[a mean-field microkinetic model on optB88-vdW//rev-vdW-DF2 (worse than guessing on published processes)] thermal ALD, NiCp2/HCOOH, Ni on Ni(111), doses: 10 Pa for 2 s then 100 Pa for 10 s, with 5 s purges (remark: this model missed its lab check; the model has no sink for the precursor's carbon, so any that stays limits growth; no growth of Ni, with solid C favoured; that may be false, as this functional puts deposition too far uphill; a gap in growth may be false, as a full layer can jam in the model): net growth per cycle of nickel at a deposition temperature of 200 °C = 0.00 atoms/nm², net growth per cycle of nickel at a deposition temperature of 300 °C = 0.0077 atoms/nm²